Simulation summary

compound	system	functional	remark	¹⁷O quadrupole coupling C_Q (eQV_zz/h) [MHz]	η (EFG)
InGaZnO4 in a low-density amorphous state at 4.75 g/cm³	O atom (bonded to 4 Zn; 3.56 Å from the defect) at interstitial H (charge -1; as a hydroxyl; nearest metals Zn at 2.6 Å, Zn at 2.6 Å, In at 2.7 Å, Ga at 2.8 Å and Ga at 3.1 Å)	DFT (r2SCAN)	such values missed their lab check; a learned potential made the glass; metals trap two of the electrons, and in HSE06 such forms are almost never as stable as charge +1	-1.76	0.16